CaYCu$_{2}$Ga$_{4}$ [No. 38]; PET-MAD-S 1.6 (machine-learned potential) (remark: without LO-TO splitting); highest zone-center phonon: 232 cm⁻¹
δ-titanium hydride [No. 225], +1% uniaxial deformation along [110]; GGA-PBEsol (remark: doubtful: the cells may differ in a second way, such as a distortion that only some of them made, so their differences needn't come from the stated change; without LO-TO splitting); highest zone-center phonon: 1363 cm⁻¹